Computed values

Formula & Symmetry & Theory & Bulk modulus B$_0$ [GPa] \\
\hline
Ba$_2$F$_2$MgTe$_2$ & P$\bar{4}$m2 & PBE0 & 41 \\
NaAuBaTeSe & P2 & optPBE-vdW & 26 \\
CdHgZnTe3 & Imm2 & DFT-PBEsol & 44 \\
CoIrV & P6$_3$/mmc & MACE-MPA-0 (machine-learned potential) & 264 \\